Compound, Space group, Theory, Result, experiment
MgMo2Si2, P4/mbm, PET-OMAD-S (machine-learned potential), G_VRH 111.0 GPa; aggregate Young's modulus Y (VRH) 274.7 GPa; C11 292.7 GPa; C12 108.8 GPa; C13 106.3 GPa; C33 339.4 GPa, -
Ta₅Rh₄Pd, "P4/mmm, #123", PET-OMat-S (machine-learned potential), G_VRH 66.46 GPa; aggregate Young's modulus Y (VRH) 181.0 GPa; C11 347.2 GPa; C12 123.5 GPa; C13 176.3 GPa; C33 325.0 GPa, -
Cs2LaBiSe4, P2/m, SevenNet-0 (machine-learned potential), G_VRH 13.87 GPa; aggregate Young's modulus Y (VRH) 36.14 GPa; Poisson's ratio (Hill) 0.303; isotropic aggregate VP 3.034 km s⁻¹; transverse sound velocity vt of the polycrystalline aggregate 1.613 km s⁻¹; θD^el 162.2 K, -
Ti₂NiPtGe₂, "P4̄m2, #115", vdW-DF3-opt2, G_VRH 71.03 GPa; aggregate Young's modulus Y (VRH) 185.0 GPa; Poisson's ratio (Hill) 0.302; isotropic aggregate VP 5.438 km s⁻¹; transverse sound velocity vt of the polycrystalline aggregate 2.895 km s⁻¹; θD^el 380.9 K, -
Y₄CuZn₂Ga, "R3̄m, #166", MACE-MPA-0 (machine-learned potential), G_VRH 34.26 GPa; aggregate Young's modulus Y (VRH) 87.22 GPa; C11 114.8 GPa; C12 42.56 GPa; C13 36.05 GPa; C33 117.7 GPa, -
Na₂Li₂MgZnTe₄, "Cm, #8", PBE0, G_VRH 13.38 GPa; aggregate Young's modulus Y (VRH) 34.15 GPa; maximum zone-centre phonon frequency ω_max of the modelled cell 361.1 cm^-1; Poisson's ratio (Hill) 0.276; isotropic aggregate VP 3.283 km s⁻¹; transverse sound velocity vt of the polycrystalline aggregate 1.825 km s⁻¹, -
Co2Ni3, R-3m, MEAM (force field), G_VRH 93.40 GPa; aggregate Young's modulus Y (VRH) 244.8 GPa; C11 349.2 GPa; C12 144.3 GPa; C13 145.0 GPa; C33 369.3 GPa, "Co0.4Ni0.6 (alloy, Fm-3m): Young's modulus = 199.07 GPa (film, electrodeposited)"
NiAu₂In, "I4/mmm, #139", SevenNet-l3i5 (machine-learned potential), G_VRH 16.50 GPa; aggregate Young's modulus Y (VRH) 47.56 GPa; C11 150.4 GPa; C12 126.4 GPa; C13 124.2 GPa; C33 162.6 GPa, -